compound; space group; theory; theoretical Eg^dir [eV]
BeHg₂ZnTe₄; R3m; GW (G0W0@r2SCAN); 1.061
CO₂; Cc; PBEsol; 7.239